Calculated properties

According to DFT (PBEsol), AuCu3-type YSn3 in Pm-3m has a near-Fermi-level density of states (DOS, window half-width ≈ 0.2 eV) of 0.550 states/eV per atom and a mean carrier speed at the Fermi energy of 7.360 10⁵ m/s.